| crystal | symmetry | system | functional | remark | result |
|---|---|---|---|---|---|
| H–F pair (neutral atoms, isolated) | - | lowest potential curve found, separated-atom asymptote set to zero | scalar-relativistic r2SCAN | not checked against measurements | two-body interaction energy at 0.25 Å separation 150.1 eV; two-body interaction energy at 0.3 Å separation 94.96 eV; two-body interaction energy at 0.35 Å separation 60.21 eV; two-body interaction energy at 0.4 Å separation 37.68 eV; two-body interaction energy at 0.45 Å separation 22.80 eV; two-body interaction energy at 0.5 Å separation 12.85 eV |
| amorphous SiO2 with 4.1 OH per nm² | - | bis(cyclopentadienyl)dihydridomolybdenum adsorbed on a full inhibitor layer of bis(dimethylamino)dimethylsilane (bound by SiMe2(NMe2)2 + H* → SiC4H12N* + C2H7N; 2.1 per nm²), 1.45 nm² cell | transition-state theory on ωB97M-V//r2SCAN+rVV10 | not checked against measurements; one patch of a glass that a learned potential made; the slab has a lower form; with estimated vibrations | Arrhenius activation energy Ea,des for desorption of the intact molecule, T = 250 °C 0.79 eV; log10(k_des/s⁻¹) for molecular desorption at 150 °C 7.6; log10(k_des/s⁻¹) for molecular desorption at 250 °C 9.4; log10(k_des/s⁻¹) for molecular desorption at 350 °C 10.6 |
| gaseous W(NH2)3⁺ | - | triplet, cation of: triamidotungsten | ωB97X-D3(BJ) | a ground state's spin is unsure | net Hirshfeld charge on the W atom 0.81 e; q_min (Hirshfeld, one amido ligand) 0.04 e; maximum amido ligand charge (Hirshfeld) 0.08 e; Hirshfeld spin population ρ_spin(W) 1.85; lowest Hirshfeld spin population (Nα − Nβ) of one amido ligand 0.03; maximum Hirshfeld spin population (α − β) of one NH₂ fragment 0.08 |
| amorphous HfO2 surface bearing 6.7 OH groups per nm² | - | reaction AlMe2(OiPr) → AlMe(OiPr)* + Me* (AlMe2(OiPr) = isopropoxodimethylaluminium), lateral cell area 1.19 nm², under 10 Pa of gas | transition-state theory on r2SCAN+rVV10 | this method missed its lab check on sticking probabilities; includes a rearrangement of the surface; one patch of a glass that a learned potential made; with estimated vibrations | log10 of the pre-exponential factor for the reaction from the adsorbed state in s⁻¹ at 250 °C 12.8; log k (base 10, k in s⁻¹) for the surface reaction from the adsorbed state at 250 °C 6.0 |
| InGaZnO4 in the amorphous phase | - | interstitial H (charge 0; with a neutral H atom or a hole on O) | LAK on r2SCAN geometries | not checked against measurements; a learned potential made the glass; such forms are almost never the stable ones; some sites aren't minima in HSE06; most sites ionize in HSE06 | mean overall electron spin resonance rms line width due to In, Ga and H hyperfine structure across 17 sites 18.4 mT; second-moment width √M2 of the whole EPR spectrum from In, Ga and H hyperfine couplings (lowest of 17 sites) 8.4 mT; maximum standard deviation of the full EPR spectrum due to In, Ga and H hyperfine coupling among 17 sites 24.4 mT; site-to-site variability (1σ) of the overall EPR envelope width, taken as a standard deviation, from In, Ga and H hyperfine structure (17 sites) 3.6 mT |
| zb-AlN:Ga with Ga on 83.3% of cation sites | - | zero stress, one Ga40Al8N48 special quasirandom structure (SQS) | LDA | the same calculation in HSE06 missed its lab check | calculated energy gap (counting any defect levels) 2.30 eV |
| tetragonal (P42/nmc) HfO2 with Zr on 25% of the cation sites, the dopants occupying adjacent cation planes in turn, normal to the b axis of the polar phase | - | relaxed lattice, Hf24Zr8O64 simulation cell | r2SCAN+rVV10 | - | volume/cation 33.11 Å3 |
| β-Si3N4 | P63/m | Ge on Si's site next to a vacancy of Si, in its lowest form at each charge | HSE06 | the supercell may bias an open shell's anisotropy; it may have changed its form; not checked against measurements | CTL (-1/-2) referenced to the valence band edge, -2% in-plane biaxial strain on (001) 1.595 eV |
| the gas-phase reaction HfI4 + Si(NH2)3 → HfI3 + SiI(NH2)3 | - | second reactant: a molecular model of a K centre, which is a threefold Si with an unpaired electron; surface modeled: silicon nitride | ωB97X-D3(BJ) | - | first reactant's reacting Hf–I bond length 2.64 Å; Mayer bond order in reactant 1 of the Hf–I bond involved in the reaction 1.26; first reactant's Hirshfeld charge on hafnium 0.39 e |
| Si(100)-(2×1), with one H on each dimer atom | - | gain peak (mostly the rock of CH3 bonded to N; the lower in wavenumber of 2 such) in the infrared difference spectrum (after less before, reacting groups only, field normal to the surface, 20 cm-1 line width) of the step Si-H* + HfCp(NMe2)3 → Si-Hf(C5H5)(NMe2)2* + HNMe2, 1.2 nm² cell | r2SCAN+rVV10 | not checked against measurements; this method's intensities are noisy on Si and Ge, and weak ones by twofold or more; the product may have lower forms | increase in infrared intensity per cell (equivalent single line of the same height) 1.8 km/mol |
| B1 MgO | - | gallium-for-magnesium substitution, in the q = +1 charge state | r2SCAN | such values missed their lab check, which had only other elements; the frozen core may make Mg's shifts 10 to 20% too large | Mg 2p core-electron binding energy shift ΔCEBE referenced to defect-free bulk (initial-state model, mean of 9 atoms at a distance of 3.0 Å from the defect centre) 0.41 eV; Mg 2p core-electron binding energy shift ΔCEBE referenced to defect-free bulk (initial-state model, mean of 2 atoms at a distance of 4.2 Å from the defect centre) 0.45 eV |
| cubic TaC | Fm-3m | vacancy-mediated migration of silver, substitutional on the C site, paired with V_C | RPBE on r2SCAN geometries | the same calculation in r2SCAN missed its lab check | Q at fixed vacancy concentration 2.96 eV |
| amorphous In-Ga-Zn oxide (In:Ga:Zn = 4:1:1) | - | In atom (bonded to 6 O; 2.16 Å from the defect) at an O vacancy (charge +2; the missing O was bonded to 2 In and 1 Ga; nearest metals In at 2.1 Å, In at 2.2 Å, Ga at 2.2 Å, In at 3.2 Å and In at 3.9 Å) | HSE06 on r2SCAN geometries | such values missed their lab check, which had only other elements; a learned potential made the glass | QCC C_Q for In-115 215 MHz |
| reaction CHOH* → CH* + OH* on Ru/Si-terminated CsCl-type RuSi(110) | - | - | r2SCAN+rVV10//rev-vdW-DF2 | the same calculation in rev-vdW-DF2 missed its lab check | Ea from the adsorbed reactant 0.89 eV |
| EtNH2 adsorbed on Ir(111), with a quarter layer of O in fcc hollows (2×2) | - | intact molecule, surface coverage 0.98 nm^-2 | r2SCAN+rVV10 | - | d_min(N_ads-Ir_surf) 2.14 Å; N-H(ads)···O hydrogen bond length (shortest, H···O) 2.28 Å; largest change in C-N bond length on adsorption 0.019 Å; largest change in C-H bond length on adsorption -0.011 Å |
| amorphous In-Ga-Zn-O (In:Ga:Zn = 3:1:2) | - | O atom (neighbours In at 2.16 Å (which has 5 O), In at 2.16 Å (5 O), Ga at 2.17 Å (5 O), In at 2.24 Å (6 O)), quenched sample no. 4, free of defects, convolved with a 1 eV broadening function, energies calibrated on the observed peak of ZnO | LAK with a full core hole on r2SCAN geometries | not checked against measurements; a learned potential made the glass | O K-edge XAS peak cross-section (1st of 3 peaks) 0.71 Mb; peak absorption cross section at the oxygen K edge (2nd peak out of 3) 0.53 Mb; peak absorption cross section σ_peak at the oxygen K edge (3rd peak out of 3) 1.00 Mb |